Calculated properties

We ran r2SCAN+rVV10 with HSE06 band edges on orthorhombic yttrium orthoaluminate (001) covered by bcc tungsten(110) (remark: this method failed a lab check: a barrier's change between two metals on one substrate) and found that its n-type Schottky barrier height is 3.10 eV and its p-type Schottky barrier height is 4.25 eV. When HfZr4Ta2Nb3Al30 (I4mm) is calculated with PBEsol, the G-modulus is 98 GPa and the modulus of elasticity in tension is 232 GPa. We ran r2SCAN+rVV10 on a film of tetragonal zirconium dihydride (112) on hexagonal aluminum nitride (11-20) (remark: this method failed a lab check: work of separation) and found that its ideal work of separation is 1.51 J/m^2. When a film of hexagonal molybdenum disulfide (0001) on pyroxene-type BiGaO3(010) is calculated with r2SCAN+rVV10, the ideal work of separation is 0.228 J/m^2, the shortest distance across the interface is 3.60 Å and the interfacial dipole shift is 0.127 eV. We ran HSE06+SOC on the In0.125Ga0.875As/Al0.625Ga0.375As heterojunction on GaAs(001) and found that its conduction band step from In0.125Ga0.875As to Al0.625Ga0.375As is 0.454 eV, its valence band step from Al0.625Ga0.375As to In0.125Ga0.875As is 0.412 eV, its calculated energy gap of In0.125Ga0.875As is 1.09 eV and its calculated energy gap of Al0.625Ga0.375As is 1.95 eV. We ran r2SCAN+rVV10 with HSE06 band edges on orthorhombic zinc orthostannate (001) [spinel (100)] on hexagonal indium nitride (11-20) and found that its valence band step from InN to Zn2SnO4 is -0.497 eV and its conduction band step from InN to Zn2SnO4 is 1.63 eV. When I4/mcm FeSn2(110) on P-31m PbSb2O6(11-20) is calculated with r2SCAN+rVV10 with HSE06 band edges (remark: this method failed a lab check: a barrier's change between two metals on one substrate), the n-type Schottky barrier height is 0.933 eV and the p-type Schottky barrier height is 2.28 eV. When a film of Heusler Co2MnSn(100) on cubic sodium bromide (100) is calculated with r2SCAN+rVV10, the shortest distance across the interface is 2.89 Å and the interfacial dipole shift is 1.31 eV. When the 1L-WSSe (S side down)/titanium(11-20) interface is calculated with r2SCAN+rVV10 with HSE06 band edges (remark: the sheet didn't stay whole; this method failed a lab check: a barrier's change between two contacts, against spectra), the n-type Schottky barrier height is 0.849 eV and the p-type Schottky barrier height is 1.08 eV. When α-BiTaO4(010) on orthorhombic CaNb2O4(010) is calculated with r2SCAN+rVV10 with HSE06 band edges, the valence band step from CaNb2O4 to BiTaO4 is -3.67 eV and the conduction band step from CaNb2O4 to BiTaO4 is -1.55 eV. We ran r2SCAN+rVV10 on a film of tetragonal tin dioxide (101) on orthorhombic Te2SO7(110) and found that its ideal work of separation is 1.06 J/m^2, its shortest distance across the interface is 1.99 Å and its interfacial dipole shift is -0.515 eV. When Fm-3m Al(100) on I-4 Zr3Te(110), fit 3 is calculated with r2SCAN+rVV10, the ideal work of separation is 3.51 J/m^2, the shortest distance across the interface is 2.63 Å and the Φ(Al) − Φ(Zr3Te) is 0.721 eV.